Hg3SSe2 in Cc, (010) surface plane, 12.8 Å film / Stillinger-Weber (force field) / surface energy 0.59 J/m2
intermetallic MoPt5 in Cmmm, (010) surface plane, 17.7 Å film / r²SCAN / surface energy 1.80 J/m2
La2AgCu in Pmn21, (010) surface, 7.5 Å film / PET-MAD-S 1.6 (machine-learned potential) / surface energy 0.95 J/m2
VZnGa2 in I-4m2, (100) surface, 9.1 Å film / PBEsol / surface energy 1.95 J/m2
calcium silver copper silicide (CaAgCuSi2) in I-4m2, (100) surface plane, 6.2 Å film / HSE06 (remark: doubtful: it includes the strain energy of another functional's geometry) / surface energy 1.16 J/m2
CaGeSeO6 in P312, (11-20) surface plane, 7.3 Å film / r²SCAN+D3(BJ) / surface energy 1.32 J/m2
intermetallic Nb2Co2In in P4/mbm, (100) surface plane, 14.0 Å film / r²SCAN / surface energy 2.26 J/m2
CdZnSSe in Pm, (010) surface plane, 10.1 Å film / MACE-MPA-0 (machine-learned potential) / surface energy 0.24 J/m2
zirconium tantalum germanide (Zr2TaGe2) in P4/mbm, (100) surface plane, 3.5 Å film / r²SCAN+SOC / surface energy 2.43 J/m2
Ga2AlN3 in C2221, (110) surface, 12.7 Å film / r²SCAN+D3(BJ)-ATM+SOC (remark: doubtful: it includes the strain energy of another functional's geometry) / surface energy 3.87 J/m2
yttrium tin nitride (Y2SnN) in R-3m, (11-20) surface plane, 3.5 Å film / PBEsol / surface energy 1.02 J/m2
intermetallic YbAu3 in Pmmn, (100) surface plane, 9.9 Å film / HSE06 (remark: doubtful: it includes the strain energy of another functional's geometry) / surface energy 0.68 J/m2
intermetallic Fe4Co in Fmmm, (001) surface plane, 9.9 Å film / r²SCAN / surface energy 2.59 J/m2
intermetallic Nb2Ru3In in P4/mmm, (110) surface plane, 4.5 Å film / PET-OMAD-S (machine-learned potential) / surface energy 1.79 J/m2
intermetallic Mg5Pd4Sn in P4/mmm, (110) surface plane, 4.4 Å film / HSE06 (remark: doubtful: it includes the strain energy of another functional's geometry) / surface energy 0.96 J/m2
lithium thallium chloride (Li2TlCl3) in Immm, (010) surface plane, 7.7 Å film / r²SCAN / surface energy 0.17 J/m2
intermetallic Ni2CuIn in I4/mmm, (100) surface plane, 5.8 Å film / MS1 (remark: doubtful: it includes the strain energy of another functional's geometry) / surface energy 1.61 J/m2
Ga3AlN2P2 in R3m, (11-20) surface plane, 7.0 Å film / PET-OMAD-S (machine-learned potential) / surface energy 0.62 J/m2
iridium platinum germanide (IrPtGe2) in P21/m, (010) surface plane, 5.5 Å film / PBEsol / surface energy 1.71 J/m2
intermetallic Sc3RhCo2 in P4/mmm, (101) surface plane, 11.8 Å film / PBEsol / surface energy 2.27 J/m2
orthorhombic platinum silicide, (001) surface plane, 11.8 Å film / r²SCAN+rVV10 (remark: doubtful: it includes the strain energy of another functional's geometry) / surface energy 1.88 J/m2
barium gold tin sulfide (BaAu2SnS4) in I222, (010) surface plane, 3.8 Å film / HSE06 / surface energy 0.13 J/m2
intermetallic Ta3Ag2 in I4/mmm, (110) surface plane, 9.5 Å film / PET-MAD-S 1.6 (machine-learned potential) / surface energy 2.03 J/m2
CrIr2 in P-62m, (10-10) surface, 6.2 Å film / BLYP (remark: doubtful: it includes the strain energy of another functional's geometry) / surface energy 2.03 J/m2
YSc2Ni3 in P4/mmm, (110) surface, 4.5 Å film / r²SCAN / surface energy 1.20 J/m2
palladium indium germanide (Pd5In2Ge) in Pbam, (100) surface plane, 5.6 Å film / PET-OMat-S (machine-learned potential) / surface energy 0.90 J/m2
AgZn4 in C2/m, (001) surface, 5.5 Å film / r²SCAN+SOC (remark: doubtful: it includes the strain energy of another functional's geometry) / surface energy 0.98 J/m2
iron arsenide (FeAs4) in C2/m, (001) surface plane, 13.9 Å film / optPBE-vdW / surface energy 1.18 J/m2
TiIrAl2 in I-4m2, (100) surface, 11.7 Å film / r²SCAN+SOC (remark: doubtful: it includes the strain energy of another functional's geometry) / surface energy 1.96 J/m2
Zn2GaNO2 in Cmc21, (100) surface plane, 14.4 Å film / PBEsol / surface energy 0.86 J/m2
iron in P6/mmm, (11-20) surface plane, 5.7 Å film / PBEsol (remark: doubtful) / surface energy 2.53 J/m2; vs lab value: Fe (phase not stated): mean surface energy = 2.1 J/m² (generally measured just below melting point)
intermetallic Pd5Ag4Zn in P4/mmm, (110) surface plane, 4.0 Å film / r²SCAN+D3(BJ)-ATM (remark: doubtful: it includes the strain energy of another functional's geometry) / surface energy 1.58 J/m2